Calculated properties

[r2SCAN with HSE06 band edges] TiZn2–AlSb(001) interface (remark: this method failed its lab check): Schottky barrier to the conduction band = 0.86 eV, Schottky barrier to the valence band = 0.71 eV
[HSE06 with spin–orbit coupling] Si0.75Ge0.25/Si0.875Sn0.125 on Si(110): conduction band step from Si0.75Ge0.25 to Si0.875Sn0.125 = -0.281 eV, valence band step from Si0.875Sn0.125 to Si0.75Ge0.25 = -0.256 eV, calculated band gap E_g of Si0.75Ge0.25 = 0.907 eV, calculated band gap E_g of Si0.875Sn0.125 = 0.370 eV
[r2SCAN+rVV10] hexagonal MoC(10-10) on an orthorhombic LaYO3(100) substrate (remark: this method failed a lab check: work of separation): interfacial work of separation = 1.83 J m-2
[r2SCAN+rVV10] cubic Ir(110) on an orthorhombic Ag2GeO3(001) substrate (remark: this method failed a lab check: work of separation): interfacial work of separation = 2.65 J m-2